First-principles data

Ta substituting for one Ti atom 4.6 Å beneath the Si/Ti-terminated (131) surface of C54 TiSi2, indexed with a < b < c by r2SCAN+rVV10 on rescaled rev-vdW-DF2 geometries (remark: the same calculation in rev-vdW-DF2 missed its lab check on pure metals) => substitution energy (Ta taken from solid Ta, Ti returned to solid Ti) 0.17 eV
Pd in place of one Si atom 4.2 Å below the Si-terminated MnP-type RhSi(011) surface, axes b < a < c by RPBE on rescaled rev-vdW-DF2 geometries (remark: the same calculation in rev-vdW-DF2 missed its lab check on pure metals) => substitution energy (Pd taken from solid Pd, Si returned to solid Si) 2.94 eV
In in place of one Ti atom 5.1 Å below the Si/Ti-terminated TiSi(210) surface, axes b < c < a by r2SCAN+rVV10 on rescaled rev-vdW-DF2 geometries (remark: the same calculation in rev-vdW-DF2 missed its lab check on pure metals) => substitution energy (In taken from gaseous InH3 minus 3/2 H2, Ti returned to solid Ti) 2.16 eV
Zr_Ru in Ru(10-11) (site depth 0.3 Å) by rev-vdW-DF2 (remark: this method missed its lab check on pure metals) => substitution energy (Zr taken from solid Zr, Ru returned to solid Ru) -1.51 eV, segregation energy (from the like site 4.4 Å deep, negative if this site is favored) -1.09 eV
substitutional Au on the Ir site in amorphous Ir45Ta55, site-averaged by PBEsol on r2SCAN geometries (remark: not checked against measurements; a learned potential made the glass; only 2 sites gave a value) => substitution energy (against bulk Au and bulk Ir) 1.03 eV
Hf substituted for one Si atom 0.6 Å below the Si-terminated hexagonal MoSi2(10-11) surface by rev-vdW-DF2 (remark: this method missed its lab check on pure metals) => substitution energy (Hf taken from solid Hf, Si returned to solid Si) -0.17 eV, segregation energy (from the like site 4.5 Å deep, negative if this site is favored) -1.50 eV
Zr_Rh in Rh(110) (site depth 1.2 Å) by rev-vdW-DF2 (remark: this method missed its lab check on pure metals) => substitution energy (Zr taken from solid Zr, Rh returned to solid Rh) -2.67 eV, segregation energy (from the like site 5.2 Å deep, negative if this site is favored) -0.48 eV
Sc_Ta in ε-TaN(10-11) (N termination, site depth 3.3 Å) by rev-vdW-DF2 (remark: this method missed its lab check on pure metals) => substitution energy (Sc taken from solid Sc, Ta returned to solid Ta) -0.46 eV
Si-terminated ZrSi2(021) surface with one Si atom at 0.4 Å depth replaced by Zn, lattice parameters c < a < b by RPBE on rescaled rev-vdW-DF2 geometries (remark: the same calculation in rev-vdW-DF2 missed its lab check on pure metals) => substitution energy (Zn taken from solid Zn, Si returned to solid Si) 0.36 eV, segregation energy (from the like site 5.3 Å deep, negative if this site is favored) -0.37 eV
Hf in place of one Ni atom 4.0 Å below the ferromagnetic Ni(111) surface by r2SCAN+rVV10 on rescaled rev-vdW-DF2 geometries (remark: the same calculation in rev-vdW-DF2 missed its lab check on pure metals) => substitution energy (Hf taken from solid Hf, Ni returned to ferromagnetic solid Ni) -0.78 eV
Sc in place of one Mo atom 4.6 Å below the Mo(100) surface by rev-vdW-DF2 (remark: this method missed its lab check on pure metals) => substitution energy (Sc taken from solid Sc, Mo returned to solid Mo) 0.33 eV
Sb on Ru's site in amorphous Ru50Zr50, mean over sites by PBEsol on r2SCAN geometries (remark: not checked against measurements; a learned potential made the glass) => substitution energy (against bulk Sb and bulk Ru) -0.58 eV
substitutional Rh at a lattice site 0.7 Å below the stepped Ir(211) surface by BEEF-vdW on rescaled rev-vdW-DF2 geometries (remark: the same calculation in rev-vdW-DF2 missed its lab check on pure metals) => substitution energy (Rh taken from solid Rh, Ir returned to solid Ir) -0.10 eV, segregation energy (from the like site 4.6 Å deep, negative if this site is favored) -0.05 eV
substitutional Na on the Ni site in amorphous Ni60Nb40, site-averaged by RPBE on r2SCAN geometries (remark: not checked against measurements; a learned potential made the glass; only 2 sites gave a value) => substitution energy (against bulk Na and bulk Ni) 3.22 eV
Ni-terminated δ-Ni2Si(100) with H substituted for one first-layer Ni atom, b < a < c, H relaxed to the side of the vacancy, includes forming the vacancy by RPBE on rescaled rev-vdW-DF2 geometries (remark: the same calculation in rev-vdW-DF2 missed its lab check on pure metals; the clean slab may be magnetic) => substitution energy (H taken from gaseous ½ H2, Ni returned to ferromagnetic solid Ni) 0.46 eV
Rh substituting for one Ta atom in the first layer of the Ta(110) surface by r2SCAN+rVV10 on rescaled rev-vdW-DF2 geometries (remark: the same calculation in rev-vdW-DF2 missed its lab check on pure metals) => substitution energy (Rh taken from solid Rh, Ta returned to solid Ta) -1.46 eV, segregation energy (from the like site 4.6 Å deep, negative if this site is favored) -0.03 eV
substitutional Sn on the Ru site in amorphous Ru70Ta30, site-averaged by PBEsol on r2SCAN geometries (remark: not checked against measurements; a learned potential made the glass) => substitution energy (against bulk Sn and bulk Ru) 0.48 eV
substitutional Ag at the Ru site 2.1 Å below the Al/Ru-terminated RuAl(110) surface by RPBE on rescaled rev-vdW-DF2 geometries (remark: the same calculation in rev-vdW-DF2 missed its lab check on pure metals) => substitution energy (Ag taken from solid Ag, Ru returned to solid Ru) 0.65 eV, segregation energy (from the like site 4.2 Å deep, negative if this site is favored) -0.09 eV
single hydrogen atom in place of Co in the top plane of the ferromagnetic Co (0001) surface, H off-centre in the vacancy, vacancy formation energy included by r2SCAN+rVV10 on rescaled rev-vdW-DF2 geometries (remark: the same calculation in rev-vdW-DF2 missed its lab check on pure metals; metastable, as the impurity lies lower away from the site) => substitution energy (H taken from gaseous ½ H2, Co returned to ferromagnetic solid Co) 0.93 eV, segregation energy (from the like site 4.0 Å deep, negative if this site is favored) -1.03 eV
S in place of one Si atom in the top plane of the Si/Ti-terminated Ti5Si3(0001) surface by RPBE on rescaled rev-vdW-DF2 geometries (remark: the same calculation in rev-vdW-DF2 missed its lab check on pure metals) => substitution energy (S taken from gaseous H2S minus H2, Si returned to solid Si) -1.62 eV
substitutional Ga on the Ni site in amorphous Ni50Ta50, site-averaged by r2SCAN meta-GGA (remark: not checked against measurements; a learned potential made the glass; only 2 sites gave a value) => substitution energy (against bulk Ga and bulk Ni) -0.06 eV
substitutional Sc at the Si site 5.0 Å below the Ni/Si-terminated NiSi(010) surface, indexed with b < a < c by r2SCAN+rVV10 on rescaled rev-vdW-DF2 geometries (remark: the same calculation in rev-vdW-DF2 missed its lab check on pure metals) => substitution energy (Sc taken from solid Sc, Si returned to solid Si) 0.35 eV
substitutional Bi on the Ti site in amorphous TiSi, site-averaged by PBEsol on r2SCAN geometries (remark: not checked against measurements; a learned potential made the glass) => substitution energy (against bulk Bi and bulk Ti) 2.71 eV
single Cu_N substitutional defect in the first atomic layer of TiN(100), structural relaxation displaces copper from the site by BEEF-vdW on rescaled rev-vdW-DF2 geometries (remark: the same calculation in rev-vdW-DF2 missed its lab check on pure metals) => substitution energy (Cu taken from solid Cu, N returned to gaseous NH3 minus 3/2 H2) 2.34 eV